Computed values

At the optPBE-vdW level, ordered MgZr0.25Ti0.75O3 in P-1 shows a hole eff. mass (directional harmonic avg.) of 0.794 mₑ.
According to PET-OMat-S (machine-learned potential), a neutral cadmium antisite on the zinc site in ordered Mg0.25Cd0.25Zn0.5O in P-42m (32-site supercell, all Δμ = 0 relative to the elemental phases) has an E_f of 0.92 eV.
At the PBEsol level, the neutral germanium self-interstitial in Mn2CrGeS6 in R3 (30-site supercell, all Δμ = 0 relative to the elemental phases) shows an E_f of 1.75 eV.
At the optB88-vdW level, Ir4Rh (110) in I4/m (4.3 Å slab) shows a WF of 5.29 eV.
At the r2SCAN level, Rh2MoO6 (001) in P42/mnm (4.5 Å slab) shows a WF of 4.78 eV.
At the vdW-DF level, Ba4Zn2In (10-11) in R-3m (14.6 Å slab) (remark: doubtful: it includes the strain energy of another functional's geometry) shows a surface energy γ of 0.63 J m⁻².
At the PBEsol level, the (110) surface of Y2PtAl in P4/mmm (7.5 Å film) shows a WF of 3.65 eV.
At the HSE06 level, YScAs (001) in P4/nmm (15.5 Å slab) shows a calculated band gap Eg of 0.00 eV.
At the AM05 level, the neutral arsenic vacancy in Cs4Au2AsBi in Amm2 (32-site supercell, all Δμ = 0 relative to the elemental phases) (remark: doubtful: it includes the strain energy of another functional's geometry) shows an E_f of 2.65 eV.
At the HSEsol level, NiAuSn6 in C2/m shows an electronic DOS in a window of about ±0.4 eV centered on the Fermi energy of 0.421 states/eV per atom.
According to MACE-MPA-0 (machine-learned potential), ordered Mg0.5Zn0.25Hg0.25S0.25Se0.75 in Pm has a heat of formation of -0.88 eV atom⁻¹.
At the r2SCAN level, gold at the iridium position in V6IrNi in Pm-3 (site fraction 1/4) shows an electronic DOS in a window of about ±0.4 eV centered on the Fermi energy of 1.054 states/eV per atom.
According to PBEsol, FeIr3Zn2 (010) in Cmmm (6.3 Å slab) has an electronic DOS in a window of about ±0.2 eV centered on the Fermi energy of 0.979 states/eV per atom, a DOS spin polarization near EF of -8.06 % and a maximum spin magnetic moment on a single atom of 2.955 μ_B.
At the PBEsol level, CoSn4 in Ccce shows a volume per atom of 21.6 Å³ per atom.
According to PBEsol, lithium at the aluminum position in D03-ordered Fe3Al (site fraction 1/8) has an electronic DOS in a window of about ±0.4 eV centered on the Fermi energy of 1.064 states/eV per atom, a DOS spin polarization near EF of -18.12 %, a net μ_spin per cell of 47.08 μ_B and a maximum spin magnetic moment on a single atom of 2.336 μ_B.
According to r2SCAN, the neutral iridium vacancy in IrPt6Pd in P4/mmm (32-site supercell, all Δμ = 0 relative to the elemental phases) has an E_f of 0.13 eV.
According to MGGAC, the (001) surface of CeRuSn in C2/m (19.2 Å film) has a WF of 4.19 eV.
At the r2SCAN level, the (11-20) surface of CuGaTe2 in P3m1 (4.2 Å film) shows an average nearest-neighbor distance of 2.516 Å, a distance between the top and bottom atomic planes of the slab of 2.818 Å and a minimum interatomic distance of 2.497 Å.
According to r²SCAN+D3(BJ), Bi substituting for Se (site 7 of 7) in Hf3ZrSSe7 in P3m1 (1 in 21) has a substitution energy E_sub of 3.21 eV.
According to HSE06, the neutral barium vacancy in BaPdGa in P63/mmc (24-site supercell, all Δμ = 0 relative to the elemental phases) (remark: doubtful: it includes the strain energy of another functional's geometry) has an E_f of 2.54 eV.
At the HISS level, a sheet of YZnPS shows a CBM depth below vacuum of 4.93 eV.
According to PBEsol, ordered NaGaS0.5Se1.5 in C2 has a unit-cell parameter a of 11.23 Å, a lattice parameter b of 6.610 Å and a lattice constant c of 6.535 Å.
At the HSE06 level, BaAg2SiS2Te2 (100) in C2 (10.7 Å slab) shows a calculated band gap Eg of 2.41 eV.
At the HSE06 level, ordered ZnS0.4Se0.2Te0.4 in I-4m2 shows a calculated lowest direct band-gap energy E_dir of 1.935 eV.